Simulation summary

rock-salt aluminium phosphide (Fm-3m, No. 225); PBEsol; cell length a 5.035 Å; ρ 3.016 g cm⁻³; average distance from each atom to its closest neighbor 2.517 Å; average distance from P to its 6 nearest neighbors 2.517 Å [measured: AlP (cubic, F-43m): density 2.4 g/cm³ (300 K)]
LuInO3 (C2/m); PBE; cell length a 12.15 Å; unit cell dimension b 3.339 Å; c 7.131 Å; ρ 8.069 g cm⁻³; average distance from each atom to its closest neighbor 2.132 Å; interaxial angle β in the conventional cell 106.1 ° [measured: LuInO3 (P63cm): density 8.3 g/cm³]